formula	space group	case	theory	remark	result
CHfInNb	P-3m1, no. 164	-	DFT-HSE06	doubtful: it includes the strain energy of another functional's geometry	formation energy -0.70 eV atom⁻¹
Ni5In	Cmmm	(100) surface, 3.6 Å film	DFT-HSE06	-	calculated band gap E_g 0.00 eV
AlCa2Si	Amm2, no. 38	-	DFT-r2SCAN	-	cell volume per atom 26.0 Å³/atom
MnFeAl2	Fm-3m	neutral Al vacancy, 32-atom cell	r2SCAN+rVV10	doubtful	cell spin magnetic moment 40.36 μB